With detailed balance with unit sticking on optB88-vdW//rev-vdW-DF2, we obtain for AlCl3(ads) on Rh(100) (remark: the same calculation in rev-vdW-DF2 missed its lab check on binding energies) a log10 of the desorption rate constant in s⁻¹ (200 °C) of -8.4, a log10 of the desorption rate constant in s⁻¹ (300 °C) of -4.2 and a log10 of the desorption rate constant in s⁻¹ (400 °C) of -1.2.
Calculations on aqueous [Cu(C7H5O3)(OH)]⁻ (linear, singlet, ligand bound by 1 carboxyl O, protonated at phenolic O; ligand, in any protonation state: salicylate) with B3LYP-D4/C-PCM with no outer waters yield a highest harmonic wavenumber of 3797 cm-1.